Crystal; Case; Method; Remark; Result
monoclinic HfO2(001) hydroxylated to 7.6 bridged OH groups/nm²; "C atom (in C5H7O2; bonded to O and 2 C; one of 2 alike) of reacted acetylacetone (enol) (split into C5H7O2 (on Hf) and H (on O)), 0.95 nm⁻² coverage"; PBEsol ΔSCF on r²SCAN+rVV10 geometries; "its lab check passed, but had no case like this; other products may be lower"; C 1s binding energy (referenced to the vacuum level of the adsorbate-free surface, calibrated to one measured line) 291.79 eV
dried a-SiO2 with strained, exposed Si atoms and 1.4 free OH groups per nm²; "C atom (in C4H8O; bonded to H, O and C, and to O of the surface) of reacted butanal (inserted into a surface Si-O bond), 0.69 nm⁻² coverage"; PBEsol ΔSCF on r²SCAN+rVV10 geometries; "its lab check passed, but had no case like this; one small patch, and a learned potential made the glass; the surface is metastable, as it has a lower form; other products may be lower"; C 1s binding energy (referenced to the vacuum level of the adsorbate-free surface, calibrated to one measured line) 293.83 eV
p(2×2)-O/Ir(111) (0.25 ML, fcc hollow); "C atom (in CO; bonded to O, and to O and Ir of the surface) of reacted dicobalt hexacarbonyl tert-butylacetylene (split into C10H10Co2O4 (on Ir), CO (on Ir and O) and CO2 (with O from the slab, with no bond to the surface)), 0.98 nm⁻² coverage"; RPBE ΔSCF on r²SCAN+rVV10 geometries; "its lab check passed, but had no case like this; other products may be lower"; E_B(C 1s) (E_F = 0, calibrated to one experimental line) 286.11 eV
adsorbate-free Mo(110); "C atom (in C4H4S; bonded to H and 2 C, and to Mo of the surface; C-C 1.43 Å, C-surface Mo 2.59 Å) of reacted thiophene (rearranged), 0.89 nm⁻² coverage"; r²SCAN ΔSCF on r²SCAN+rVV10 geometries; "its lab check passed, but had no case like this; other products may be lower"; E_B(C 1s) (E_F = 0, calibrated to one experimental line) 284.56 eV
bare α-Al2O3 (0001) substrate; "C atom (in C3H9OSi; bonded to 3 H and Si; one of 2 alike) of reacted SiMe3(OMe) (split into C3H9OSi (on Al and O) and CH3 (on Al)), 0.73 nm⁻² coverage"; PBEsol ΔSCF on r²SCAN+rVV10 geometries; "its lab check passed, but had no case like this; other products may be lower"; C 1s binding energy (referenced to the vacuum level of the adsorbate-free surface, calibrated to one measured line) 289.45 eV
adsorbate-free Ru(0001); "C atom (bonded to 2 H, N and C; C-N 1.47 Å, C-C 1.52 Å; one of 3 alike) of intact adsorbed Hf(NEtMe)4, 0.63 nm⁻² coverage"; RPBE ΔSCF on r²SCAN+rVV10 geometries; its lab check passed, but had no case like this; E_B(C 1s) (E_F = 0, calibrated to one experimental line) 285.36 eV
bare RuAl(110); "C atom (in C8H24N4Ta; bonded to 3 H and N; one of 8 alike) of reacted Ta(NMe2)5 (split into C8H24N4Ta (on Al and Ru), C2H5N (on Al and Ru) and H (on Ru)), coverage 1.00 per nm²"; RPBE ΔSCF on r²SCAN+rVV10 geometries; "its lab check passed, but had no case like this; other products may be lower"; E_B(C 1s) (E_F = 0, calibrated to one experimental line) 285.45 eV
clean NiSi(010) surface (indexed in Pnma with b as the shortest axis); C atom (bonded to 2 O and C, and to Si of the surface) of intact adsorbed EtCOOH, 0.89 nm⁻² coverage; PBEsol ΔSCF on r²SCAN+rVV10 geometries; "its lab check passed, but had no case like this; the thin slab distorts; the surface is metastable, as it has a lower form; at best metastable, as a reacted form is lower; a bond of the surface opens"; E_B(C 1s) (E_F = 0, calibrated to one experimental line) 286.77 eV
amorphous Si3N4 surface with 4.3 NH2 and 4.3 NH groups per nm²; C atom (bonded to H, O and C, and to N of the surface) of intact adsorbed MeCHO, 0.86 nm⁻² coverage; PBEsol ΔSCF on r²SCAN+rVV10 geometries; "its lab check passed, but had no case like this; one small patch, and a learned potential made the glass; the surface is metastable, as it has a lower form; at best metastable, as a reacted form is lower"; C 1s binding energy (referenced to the vacuum level of the adsorbate-free surface, calibrated to one measured line) 291.06 eV
bare Rh(111); "C atom (in C5O5W; bonded to O and W, and to Rh of the surface; one of 2 alike) of the adsorbed product of the step W(CO)5* → W(CO)4* + CO* (earlier: W(CO)6 dissociates at its bond to CO), coverage 1.01 per nm²"; r²SCAN ΔSCF on r²SCAN+rVV10 geometries; "its lab check passed, but had no case like this; the product may have lower forms"; E_B(C 1s) (E_F = 0, calibrated to one experimental line) 285.37 eV
gaseous 2,3-dimethyl-1,3-butadiene (dmbd); "C atom (bonded to 3 H and C; one of 2 alike), free gas-phase molecule"; PBEsol ΔSCF on r²SCAN+rVV10 geometries; -; "C 1s XPS binding energy on the vacuum scale with single-line experimental calibration 290.63 eV; XPS chemical shift of C 1s vs. C bonded to 4 H in CH4(g) -0.21 eV"